First-principles data

The band of the antisymmetric deformation of CH3 bonded to Si (6 modes per cell) at the reacting site before the step O-SiMe3* + AlCl3 → O-AlCl2* + SiMe3Cl (earlier: SiMe3(NMe2) binds at O-H and loses NMe2 as HNMe2) on hydroxylated α-cristobalite SiO2(101) (single silanols, 4.9 OH/nm²) (1.6 nm² cell) was studied in rev-vdW-DF2 (remark: such values missed their lab check in r2SCAN+rVV10), where its intensity-weighted average harmonic wavenumber equals 1414 cm⁻¹.